First-principles data

binary-encounter-Bethe (BEB) theory on G0W0 levels//ωB97X-D3(BJ) predicts that gaseous PH(iPr) (name: hydrido(isopropyl)phosphorus) (remark: not checked against measurements) has an energy of the electron-impact ionisation cross-section maximum of 67 eV.
rev-vdW-DF2 gives an ordered monolayer of the phosphonic acid C8H19O3P (R-PO(OH)2 → RPO3H* + H*, R = octyl, H* on a surface anion) on bare RuO2(110) (3.4 molecules per nm², 2 per cell) (remark: not checked against measurements; r2SCAN+rVV10's magnetism here may be an artefact) a bare-surface work function Φ_0 of 5.68 eV.